Calculated properties

r2SCAN run on trigonal Ni2Ga2Sn (space group P-3m1), (0001)-plane biaxial strain: -4.5% finished: lowest optical phonon at the zone centre (negative if imaginary) = 135.5 cm⁻¹
PET-OMat-S (machine-learned potential) run on tetragonal Cs3RbS2 (space group P-4m2) finished: elastic constant C44 = 3.32 GPa, Poisson's ratio (Hill average) = 0.319, longitudinal speed of sound in a polycrystal = 2.512 km/s, transverse speed of sound in a polycrystal = 1.295 km/s, elastic Debye temperature = 121.4 K
HSE06 run on Cu5Pb (space group R32) finished: energy of formation = 0.12 eV per atom
PET-MAD-S 1.6 (machine-learned potential) run on Mg3BeH4F4 (space group C2) finished: energy of formation = -1.81 eV per atom
PET-OMat-S (machine-learned potential) run on 4H-silicon carbide, [0001], [1-100] shear strain component = +3% finished: lowest optical phonon at the zone centre (negative if imaginary) = 191.0 cm⁻¹
PET-OMAD-S (machine-learned potential) run on RbKCsRhH6 (space group P3m1) finished: volume = 22.1 Å³ per atom
N12-SX run on rhombohedral Ge4SF6 (space group R3), at 6 gigapascals finished: calculated band gap = 3.48 eV
MS-B86bl run on SrLaAgS3 (space group C2/m) finished: volume = 25.7 Å³ per atom
LDA run on monoclinic Ag4SiGeSe2S4 (space group Cm) finished: density of states within about 0.4 eV of the Fermi level = 0.091 states/eV per atom
PBE0-1/3+SOC run on rhombohedral In2Ga2Al3Sb7 (space group R3m) finished: calculated band gap = 1.45 eV
PET-OMat-S (machine-learned potential) run on hexagonal TaPtGa (space group P6_3/mmc) (remark: without LO-TO splitting) finished: top optical phonon = 221 cm⁻¹
MACE-MPA-0 (machine-learned potential) run on rhombohedral PtFe2Ni (space group R-3m) finished: bulk modulus = 192 GPa
PET-OMat-S (machine-learned potential) run on cubic IrNiCuAl (space group F-43m) finished: shear modulus (Hill average) = 59.15 GPa, Young's modulus (Hill average) = 161.2 GPa, elastic constant C11 = 222.8 GPa, elastic constant C12 = 181.5 GPa, elastic constant C44 = 115.6 GPa, Poisson's ratio (Hill average) = 0.362
MS-B86bl run on rhombohedral VInO3 (space group R-3) finished: mean electron mass = 0.45 electron masses
r2SCAN run on tetragonal Al3NP2 (space group P-4m2), under uniaxial strain of -1.5% in the [001] direction finished: volume = 16.4 Å³ per atom
vdW-DF-cx run on trigonal magnesium orthosilicate (space group P-3m1) (remark: doubtful: it includes the strain energy of another functional's geometry) finished: energy of formation = -2.91 eV per atom [experiment: Mg2SiO4 (olivine, Pnma): formation enthalpy -2170.4 kJ/mol (298.15 K)]
SevenNet-l3i5 (machine-learned potential) run on tetragonal LaZnSi (space group I4_1md) finished: shear modulus (Hill average) = 29.23 GPa, Young's modulus (Hill average) = 77.59 GPa, elastic constant C11 = 108.2 GPa, elastic constant C12 = 55.67 GPa, elastic constant C13 = 56.92 GPa, elastic constant C33 = 119.3 GPa
HSE06 run on LaYNb2O8 (space group I-4) finished: density = 5.678 g/cm³, mean distance to the nearest neighbour = 1.952 Å, lattice constant a = 5.294 Å, lattice constant c = 11.30 Å, mean distance from the Y site to its 8 nearest neighbours = 2.392 Å
rSCAN run on LaFClI (space group R3m) finished: calculated smallest direct gap = 3.364 eV
HSE06 run on trigonal Co2Ga3 (space group P-3m1) (remark: without LO-TO splitting) finished: top optical phonon = 283 cm⁻¹
HISS run on orthorhombic PbZn3Se3Te (space group Pmm2) finished: lowest optical phonon at the zone centre (negative if imaginary) = 11.23 cm⁻¹
HISS run on Ti3Cr2 (space group R-3m) finished: shear modulus (Hill average) = 73.45 GPa, Young's modulus (Hill average) = 193.4 GPa, elastic constant C11 = 288.3 GPa, elastic constant C12 = 152.2 GPa, elastic constant C13 = 86.91 GPa, elastic constant C33 = 352.7 GPa
r2SCAN run on Co2IrAl3 (space group P4/mmm) finished: lowest optical phonon at the zone centre (negative if imaginary) = 129.8 cm⁻¹
r2SCAN+SOC run on tetragonal Ba2MgAu (space group P4/mmm) finished: volume = 36.3 Å³ per atom